DFT results

Formula, System, Theory, Remark, Core-level Zn 2p binding-energy shift (relative to its element's mean in the defect-free film) [eV]
InGaZnO4 in the amorphous state, "Zn atom (with a share of the trapped electrons; neighbours O at 1.96, 1.99 and 2.11 Å; nearest metal Ga at 2.46 Å; 3.58 Å from the defect) at interstitial H (charge -1; as a hydroxyl; nearest metals In at 2.6 Å, Zn at 2.6 Å, Ga at 2.7 Å, In at 2.7 Å and In at 2.7 Å)", LAK ΔSCF on r2SCAN geometries, "not checked against measurements; a learned potential made the glass; metals trap two of the electrons, and in HSE06 such forms are almost never as stable as charge +1; without the cell's charged background, about 0.2 eV higher per unit of positive charge", 0.05